Task: estimate the DFT (r2SCAN) result for vanadium at the Mo position in β-Mn-type Mo3Al2C (1/12 substitution).
Answer: density of states within about 0.4 eV of the Fermi level 0.610 states/eV per atom

Task: estimate the SevenNet-0 (machine-learned potential) result for Br at the F position (BrF) in RbCl2F (No. 8) (1/9 substitution).
Answer: substitution energy 1.52 eV